We ran r2SCAN on Fe3 Mo1 Ti4 (space group P4/mmm) and found that its total magnetic moment per atom is 0.0 Bohr magnetons per atom.
In experiments on Gd1 Ni1 (Cmcm), the Debye temperature is 205 K (CrB type, calorimetric, Debye fit above the Curie point, corrected for 5 at.% oxide, heat capacity fit). When Gd1 Ni1 (space group Cmcm) is calculated with r2SCAN (remark: metallic, and in good metals electrons carry most of the heat), the Pugh's ductility index (B/G) is 3.54, the compressional wave velocity is 3.41 km s⁻¹, the transverse speed of sound is 1.55 km s⁻¹, the average sound velocity is 1.74 km s⁻¹, the Debye temperature is 190 K and the minimum lattice contribution to the thermal conductivity is 0.49 W m⁻¹ K⁻¹.
We ran r²SCAN+rVV10 on Br6 Cd1 Cs1 Tm1 (space group P312) and found that its in-plane (ab) hole effective mass is 4.2 m_e and its hole effective mass along the c axis is 32 m_e.
When La6Zn3Al (space group P21/m) is calculated with r2SCAN, the calculated Eg is 0.0 eV.
We ran r²SCAN+rVV10 on CsGd2CuTeS3 (space group Cmcm) and found that its magnitude of CQ(Gd) is 162 MHz, its position of the highest-frequency peak in the gadolinium NQR spectrum is 87.7 MHz, its Vzz at the Cu nucleus is -2.33 ×10²¹ V/m², its asymmetry parameter η of the Cu EFG tensor is 0.19, its magnitude of CQ(Cu) is 12.4 MHz and its position of the highest-frequency peak in the copper NQR spectrum is 6.22 MHz.
We ran r²SCAN+rVV10 on Cs2EuBr2Cl2 (space group I4/mmm) and found that its formation energy is -2.4 eV/atom.
We ran r2SCAN on Al2 Co3 Ga2 (space group R-3m) and found that its mean Bader atomic volume of cobalt is 16.3 Å^3, its mean Bader atomic volume of gallium is 14.8 Å^3 and its mean Bader atomic volume of aluminum is 5.9 Å^3.
We ran r2SCAN on Cu1 Ir1 O4 (space group Cmmm) and found that its elastic shear modulus is 86.2 GPa, its modulus of elasticity is 227 GPa, its transverse contraction ratio is 0.32, its D_calc is 8.66 g/cm³, its inverse volume compressibility is 206 GPa and its AU is 1.5.